Simulation summary

r2SCAN+rVV10 run on VTi2SiC4 (space group P3m1, no. 156), ε_[11-20] = -0.5%, uniaxial finished: theoretical bandgap energy = 0.0 eV
DFT-PBEsol run on CaLaCu2As2 (space group P-3m1, no. 164) finished: E_f = -0.9 eV per atom